Computed values

LDA predicts that orthorhombic TiSn2GeO8 [Cmm2] (fixed HfSn2GeO8 cell) has a mh* (harmonic average over directions) of 1.535 m_e.

PBE+D3 gives CdI2-type MgI2 ((0001) plane strained biaxially by +2.4%) (remark: doubtful) a mh* (harmonic average over directions) of 0.658 m_e, a strain energy of 7.121 meV atom⁻¹ and an average in-plane stress (tensile positive) of 1.315 GPa.

PBEsol gives monoclinic Sc2GaAlO6 [Cm] (-0.75% uniaxial deformation along [100]) (remark: doubtful) a mh* (harmonic average over directions) of 1.660 m_e.

PBEsol gives a freestanding sheet of SnO2 (in-plane uniaxial ε = +1%, ⊥ shortest lattice translation) (remark: doubtful) a mh* (harmonic average over directions) of 3.553 m_e.

PBEsol gives monoclinic Al2S3 [Cc] (-4.5% (001) biaxial strain, out-of-plane dimension fixed) (remark: doubtful) a mh* (harmonic average over directions) of 0.905 m_e.

WC gives ZrO2 [Pca21] (-2% biaxial strain in the (001) plane) (remark: doubtful) a mh* (harmonic average over directions) of 2.328 m_e.

GFN1-xTB (tight binding) predicts that a freestanding sheet of MoSe2 (uniaxial strain of +2.4% in the sheet plane, transverse to the shortest primitive vector, no Poisson relaxation) (remark: doubtful) has a mh* (harmonic average over directions) of 1.798 m_e.

LDA gives CsLiNb2O6 [R3] (remark: doubtful: this method may have relaxed the cell to another structure than the given one) a mh* (harmonic average over directions) of 3.572 m_e.

r2SCAN gives monoclinic SnWO5 [Cm] (remark: doubtful) a mh* (harmonic average over directions) of 5.486 m_e.

PBE+D3 gives rhombohedral Mg3Al2O6 [R3m] (remark: doubtful) a mh* (harmonic average over directions) of 3.040 m_e.

PBEsol predicts that tetragonal Cd7S5Se2 [I-4m2] (under +2.25% shear between [001] and [110]) has a mh* (harmonic average over directions) of 0.247 m_e, a strain energy of 0.999 meV atom⁻¹ and a σ_shear of 0.549 GPa.

PBE gives ZrSnO4 [Cmmm] a mh* (harmonic average over directions) of 1.865 m_e.

optB86b-vdW predicts that rhombohedral MgScGaO4 [R3m] (+4.5% uniaxial deformation along [0001]) has a mh* (harmonic average over directions) of 2.696 m_e, a strain energy of 11.78 meV atom⁻¹ and a uniaxial stress (tension positive) of 7.653 GPa.

r2SCAN predicts that cubic Cs2PbGeI6 [Fm-3m] has a mh* (harmonic average over directions) of 0.103 m_e, a shear modulus (VRH average) of 9.78 GPa, a Hill Young's modulus EH of 24.95 GPa, a second-order elastic constant C11 of 42.73 GPa and a second-order elastic constant C12 of 6.41 GPa.

PBE predicts that 2H-CuGaO2 [P63/mmc] ((0001) plane strained biaxially by -1.5%) (remark: doubtful) has a mh* (harmonic average over directions) of 2.776 m_e.

r2SCAN predicts that InAl2N3 [Cmc21] has a mh* (harmonic average over directions) of 0.675 m_e.

LDA gives trigonal PbZnNCl [P3m1] ((0001) plane strained biaxially by -3%) a mh* (harmonic average over directions) of 1.028 m_e.

PBEsol predicts that rhombohedral Ag3AsO3 [R3c] ((0001) plane strained biaxially by -2%) has a mh* (harmonic average over directions) of 1.161 m_e, a strain energy of 3.864 meV atom⁻¹ and an average in-plane stress (tensile positive) of -2.110 GPa.

SCAN gives rhombohedral YAlN2 [R-3m] a mh* (harmonic average over directions) of 0.456 m_e.

r2SCAN predicts that tetragonal MgTaNbO6 [P-421m] has a mh* (harmonic average over directions) of 1.962 m_e.

PBE predicts that fluorite-type PbF2 (+2.4% (001) biaxial strain, out-of-plane dimension fixed) (remark: doubtful) has a mh* (harmonic average over directions) of 5.112 m_e.

PBE gives In4GaAl2P7 [R3m] (-1.5% uniaxial strain along [11-20]) a mh* (harmonic average over directions) of 0.202 m_e, a strain energy of 1.703 meV atom⁻¹ and a uniaxial stress (tension positive) of -1.501 GPa.

PBE gives rhombohedral NaLiTaNbO6 [R3] ((0001) plane strained biaxially by +0.75%) a mh* (harmonic average over directions) of 2.543 m_e.

r2SCAN gives matlockite-type SrFCl (remark: doubtful) a mh* (harmonic average over directions) of 1.625 m_e.

PBE+D3(BJ) predicts that monoclinic Rb2K2Se3S3 [Cm] has a mh* (harmonic average over directions) of 1.919 m_e.

r2SCAN gives Al5P3As2 [R3m] a mh* (harmonic average over directions) of 0.379 m_e.

vdW-DF-C09 gives Hf2ZrSnO8 [P1] (+1.6% uniaxial strain along [001]) (remark: doubtful) a mh* (harmonic average over directions) of 2.598 m_e.

PBE+U predicts that tetragonal SrSnTi2O6 [I-42m] (remark: doubtful) has a mh* (harmonic average over directions) of 0.811 m_e.

PBE predicts that orthorhombic Al3PAs2 [Imm2] has a mh* (harmonic average over directions) of 0.268 m_e, a shear modulus (VRH average) of 42.19 GPa and a Hill Young's modulus EH of 106.0 GPa.

RPBE predicts that orthorhombic HfWO5 [Pmn21] (uniaxial strain ∥ [100]: -1.5%, transverse dimensions constant) (remark: doubtful) has a mh* (harmonic average over directions) of 1.566 m_e.

r²SCAN+rVV10 predicts that tetragonal Zr2PtNiGe2 [P-4m2] has a mh* (harmonic average over directions) of 0.456 m_e.

r2SCAN predicts that orthorhombic HfP2S6 [Fdd2] ((001) plane strained biaxially by -0.5%) has a mh* (harmonic average over directions) of 1.600 m_e, a strain energy of 0.170 meV atom⁻¹ and an average in-plane stress (tensile positive) of -0.115 GPa.